According to ωB97X-D3(BJ), the gas-phase reaction Si(CH3)3(NHSi(CH3)3) + Si(OH)3(Si(OH)3) → Si(CH3)3(Si(OH)3) + Si(CH3)3(NHSi(OH)3) (second reactant: a molecular model of an oxygen vacancy, which is an Si-Si bond; surface modeled: silica) has a Si-Si distance (new bond in the first product) of 2.32 Å, a Si-Si Mayer bond order (new bond in the first product) of 0.89, a Hirshfeld partial charge on Si at the reaction center of the first product of 0.29 e, a length of the newly formed Si–N bond in the second product of 1.70 Å, a Mayer bond order between the newly bonded Si and N atoms in the second product of 1.16 and a Hirshfeld partial charge on Si at the reaction center of the second product of 0.54 e.
According to PBEsol ΔSCF on r²SCAN+rVV10 geometries, a Si atom (in Cl5Si2; bonded to 2 Cl and Si, and to O of the surface) of reacted Si2Cl6 (split into Cl5Si2 (on O) and Cl (on Si)) on dried a-SiO2 slab with a free OH coverage of 1.4 nm⁻² and strained Si exposed at the surface (adsorbed at a surface density of 0.69 × 10¹⁴ per cm²) (remark: its lab check passed, but had no case like this; one small patch, and a learned potential made the glass; the surface is metastable, as it has a lower form; other products may be lower) has a Si 2p3/2 binding energy (referenced to the vacuum level of the adsorbate-free surface, calibrated to one measured line) of 108.39 eV and a Si 2p3/2 binding energy shift relative to the substrate peak of -0.18 eV.
At the r²SCAN with HSE06 band edges level, Ti on Mg's site in MgO in Fm-3m (in the growth that favours it most, with chemical potentials relative to the elements of -0.35 eV for Ti and -0.67 eV for Mg) (remark: not checked against measurements) shows a formation energy (charge +2, Fermi level at VBM) of -6.94 eV, a formation energy (charge +1, Fermi level at VBM) of -3.54 eV, a formation energy (charge 0, Fermi level at VBM) of 1.46 eV, a formation energy (charge -1, Fermi level at VBM) of 8.25 eV and a formation energy (EF = Eg/2) of -0.40 eV.
At the DD-r²SCAN level, a complex of Si substituting for La and the O self-interstitial in hexagonal La2O3 (lowest-energy configuration for each charge state) (remark: not checked against measurements) shows a defect relaxation volume in charge state -1 at EF = E_VBM of 7.5 Å3, a defect relaxation volume in charge state -1 at EF = E_CBM of 7.0 Å3, a slope of defect formation energy vs. (001) biaxial tensile strain, charge state -1, Fermi level at VBM of 126 meV/%, a strain derivative of the defect formation energy for uniaxial stress along [100] (tensile strain positive), charge state -1, EF at the VBM, minimum over defect orientations of -1 meV/% and a maximum strain derivative of the defect formation energy over orientations, uniaxial tension along [100], charge state -1, Fermi level at the VBM of 72 meV/%.
According to PBEsol + Boltzmann transport with a constant relaxation time, LiCa2Ge3 in Pnnm, #58 (DFT-r2SCAN optimised structure, c0 < a0 < b0) (remark: the same calculation in r2SCAN missed its lab check on Hall coefficients for a constant mean free path; so anisotropic that a polycrystal's value can lie far from the mean; numerically unsure, as it hardly conducts in one direction) has a weak-field ordinary Hall coefficient at 295 K with the magnetic field along the a axis of 4.65 ×10⁻¹⁰ m³/C, a 295 K ordinary Hall coeff. (low field, B along b, − for electrons, + for holes) of 13.2 ×10⁻¹⁰ m³/C, a low-field ordinary RH (295 K, H ∥ c) of 8.85 ×10⁻¹⁰ m³/C and an ordinary RH at 295 K (low-field limit, directional average, negative if electron-like) of 8.88 ×10⁻¹⁰ m³/C.
At the r²SCAN level, an In atom (neighbours O at 2.09, 2.12, 2.16, 2.18, 2.19 and 2.21 Å; nearest metal Ga at 2.92 Å; 3.28 Å from the defect) at interstitial H (charge 0; as H on metal; nearest metals Zn at 1.8 Å, Ga at 2.2 Å, In at 3.2 Å, In at 3.3 Å and Ga at 3.3 Å) in amorphous In-Ga-Zn oxide (In:Ga:Zn = 1:2:1) (remark: a learned potential made the glass; the structure isn't a minimum in HSE06; this form is never the stable one in HSE06) shows an integrated s spin density within the atom's PAW sphere of -0.001 electrons, a np↑ − np↓ within the atomic PAW sphere of -0.001 electrons and a local d spin magnetization in the PAW sphere of 0.000 electrons.
According to RPBE on r²SCAN geometries, slip by 1/2[1-11] on the (110) plane in CuAl2 in I4/mcm, #140 (slip between atomic layers separated by 1.35 Å) (remark: not checked against measurements) has an unstable stacking-fault energy, relaxed only along the normal of 953 mJ/m².
At the r²SCAN-D4/SMD//B3LYP-D4 with no outer waters level, the aqueous equilibrium [Ba(H2O)9]²⁺ + HO2⁻ ⇌ [Ba(HO2)(H2O)8]⁺ + H2O (ligand, in any protonation state: peroxide) (remark: the same calculation in ωB97M-V/SMD missed its lab check; the method's mean absolute error on like measurements is 8.8 log units) shows a log10 of the stability constant at 25 °C of 4.8.
According to r²SCAN-D4/SMD//B3LYP-D4, the aqueous reaction CH6O6Si4 (SMILES C[Si]12O[SiH]3O[SiH](O[SiH](O3)O1)O2) + H2O → CH8O7Si4 (SMILES C[Si]1(O)O[SiH]2O[SiH](O)O[SiH](O2)O1) (undissociated molecules at 1 mol/L in pure water, no explicit solvent) (remark: checked against only a few measurements) has a ΔG of reaction (25 °C) of -46.8 kJ mol⁻¹.
At the rev-vdW-DF2 level, CH2NH2* ⟶ CHNH2* + H* at the Si-terminated (011) facet of PtSi (lattice constants b < a < c) (remark: this method missed its lab check) shows an activation energy (Ea) relative to the adsorbed reactant state of 1.09 eV.
According to ωB97M-V//r²SCAN+rVV10, the reaction Hf(CH3COO)2* + CH3COOH(g) → Hf(CH3COO)3* + H* (on O) at a top Hf atom (originally bonded to 6 O) on clean monoclinic HfO2(-111) surface (1.31 nm² surface cell) (remark: not checked against measurements; a state may be metastable) has a ΔE of ligand uptake of -2.12 eV.
According to HSE06+rVV10 on r²SCAN+rVV10 geometries, one Rh atom on free-standing graphene with a single C vacancy, at 6% biaxial tension (remark: the same calculation in r2SCAN+rVV10 missed its lab check) has an E_bind at the most favourable binding site, free-atom reference, positive when bound of 8.97 eV, an energy at the penetration transition state, referenced to the free atom of -7.45 eV, a ΔE_min (ref. adatom on pristine sheet) of -7.08 eV and an energy change from an adatom on the pristine sheet to the transition state for crossing the sheet of -5.56 eV.